First-principles data

formula, system, method, remark, result
CrB-type ZrAl, -, r2SCAN + Boltzmann transport, this method missed its lab check, phonon-limited resistivity at 373 K (along a) 23.1 μΩ cm; phonon-limited resistivity at 373 K (along b) 59.5 μΩ cm; phonon-limited resistivity at 373 K (along c) 51.2 μΩ cm; phonon-limited resistivity at 373 K (averaged over directions) 37.6 μΩ cm
"thermal ALD of TiSi2 on Si-terminated C49-TiSi2(021) (axes a < c < b) from Ti(N(CH3)2)4, then SiCl4, then H2", "doses: 10 Pa for 2 s then 100 Pa for 10 s then 100 Pa for 10 s, with 5 s purges", a mean-field microkinetic model on r2SCAN+rVV10//rev-vdW-DF2 (worse than guessing on published processes), "this model missed its lab check; the model has no sink for the precursor's carbon, so any that stays limits growth; no growth of TiSi2, with solid TiN favoured; that may be false, as this functional puts deposition too far uphill; not yet steady", net Si growth per cycle (400 °C) 0.00 atoms/nm²; net Ti growth per cycle (400 °C) 0.0052 atoms/nm²
(10-10) 180° domain wall in wurtzite ZnS, zigzag polarity inversion boundary (IDB*), r2SCAN+rVV10, not checked against measurements, wall energy 170.7 mJ/m²; barrier for the whole wall to move one step 250.1 mJ/m²; field that removes the barrier for the whole wall to move at 0 K 25 MV/cm; change in polarization across the wall 128.5 μC/cm²
an adatom of K on free-standing monolayer h-BN, -, HSE06, "the electrons may not be bound; lacks dispersion, which matters here; not checked against measurements", binding energy of the free neutral atom to the sheet (positive if bound) 0.01 eV
amorphous In-Ga-Zn oxide (In:Ga:Zn = 5:1:6), "O atom (neighbours Ga at 1.85 Å (which has 4 O), In at 2.03 Å (5 O), In at 2.18 Å (5 O); 2.85 Å from the defect) at an O vacancy holding one H (charge +1; as H on metal; the missing O was bonded to 3 In; nearest metals In at 2.1 Å, In at 2.3 Å, In at 2.6 Å, In at 2.9 Å and In at 3.3 Å)", LAK ΔSCF on r2SCAN geometries, "not checked against measurements; a learned potential made the glass; without the cell's charged background, about 0.2 eV higher per unit of positive charge", core-level O 1s binding-energy shift (relative to its element's mean in the defect-free film) 0.36 eV
an O vacancy in amorphous In-Ga-Zn oxide (In:Ga:Zn = 10:1:1), 177-atom sample no. 7, r2SCAN, a learned potential made the glass; not checked against measurements, "mean energy over all O sites, relative to the most stable form found (charge +2, each only locally relaxed) 1.56 eV; standard deviation of the energy over all O sites (charge +2, each only locally relaxed) 0.67 eV"
amorphous Al2O3 film surface with an areal OH density of 7.2/nm², "inhibitor layer of 1,2,4-triazole (bound by triazole + OH* → C2H2N3* + H2O), 1.11 nm² supercell", ωB97M-V//r2SCAN+rVV10, r2SCAN+rVV10 missed its lab check on layers' densities and losses; another form might fill its gaps; one patch of a glass that a learned potential made; sensitive to the site; some protons have moved; the slab has a lower form, reaction energy per added molecule (from 1.8 to 2.7 per nm²) -0.38 eV; reaction energy per added molecule (from 2.7 to 3.6 per nm²) 0.10 eV
amorphous In-Ga-Zn oxide (In:Ga:Zn = 4:1:1), "13 O atoms (those within 4 Å of the defect) at an O vacancy holding one H (charge +1; as H on metal; the missing O was bonded to 2 In and 1 Ga; nearest metals In at 2.0 Å, In at 2.2 Å, Ga at 2.9 Å, In at 3.3 Å and In at 3.9 Å)", r2SCAN, "not checked against measurements; a learned potential made the glass; includes a lasting rearrangement of the glass; without the cell's charged background, about 0.2 eV higher per unit of positive charge", mean initial-state O 1s binding-energy shift (relative to the same atoms without the defect) 0.06 eV
gas-phase reaction YHCl2 → YCl2 + H, -, ωB97M-V//PBE0-D3(BJ), not checked against measurements, bond dissociation enthalpy at 298 K 302.8 kJ/mol; Gibbs energy of reaction at 298 K and 1 bar 272 kJ/mol; Gibbs energy of reaction at 500 K and 1 bar 251 kJ/mol; Gibbs energy of reaction at 700 K and 1 bar 229 kJ/mol
"SH/H-terminated Ge(100)-(2×1) (one of each per dimer, all SH on the same side of the dimer row)", surface Ge atom (bonded to 4 Ge; 3.4 Å below the surface's top heavy atom; one of 8 alike), PBEsol ΔSCF on r2SCAN+rVV10 geometries, "its lab check passed, but had no case like this; a 3p hole stands in for the 3d one", "core-level Ge 3d5/2 binding energy (from the vacuum level, calibrated to one measured line) 34.16 eV; core-level Ge 3d5/2 binding-energy shift (relative to the substrate's own line) -0.03 eV"
Sc-substituted wurtzite AlN (41.7% cation-site substitution), "(0001) film, equibiaxial strain -2%, one SQS realization, cell contents Al28Sc20N48", r2SCAN+rVV10, -, effective coordination number of Al 4.0; mean bond length of Al 1.901 Å; effective coordination number of Sc 4.0; mean bond length of Sc 2.061 Å; effective coordination number of N 3.8; mean bond length of N 1.950 Å
the gas-phase ion-pair formation e⁻ + AlH(SiH3) → AlH⁺ + SiH3⁻ + e⁻, -, ωB97M-V//ωB97X-D3(BJ), not checked against measurements, thermochemical threshold energy at 0 K 8.15 eV
gas-phase reaction V(iPr)Cl3 → VCl3 + iPr, -, a collision-limit estimate on ωB97M(2)//PBE0-D3(BJ), not checked against measurements, log10 of an upper bound on the high-pressure rate constant in s⁻¹ (200 °C) -0.7; log10 of an upper bound on the high-pressure rate constant in s⁻¹ (300 °C) 2.8; log10 of an upper bound on the high-pressure rate constant in s⁻¹ (400 °C) 5.2
"Nb-segregated Mo(110)/wz-AlN(000-1) coincidence interface, N-terminated", "area per solute 0.84 nm², supercell with 6:5 surface cells, rotation angle 19.5°, in-plane strains in AlN of 1.4% and -0.6%", PBEsol, "not checked against measurements; an idealized interface, with no sites tried inside the AlN", segregation energy from a substitutional site in bulk Mo (negative if bound) (most stable site) -0.42 eV
gas-phase reaction PH2(OEt) → PH2 + OEt, -, PBE0-D3(BJ), -, P-O distance to the leaving ligand in the reactant 1.634 Å; total Wiberg-Mayer bond order to the leaving ligand 0.87; relaxed force constant of the bond that breaks 440 N/m; Bader charge on the leaving ligand in the reactant -0.75 e; electronic dissociation energy to unrelaxed fragments 344 kJ/mol
the gas-phase dissociative electron attachment e⁻ + Ta(NtBu)Br2 → TaBr2 + NtBu⁻, -, r2SCAN-D4//ωB97X-D3(BJ), not checked against measurements; a ground state's spin is unsure, thermochemical threshold energy at 0 K 5.83 eV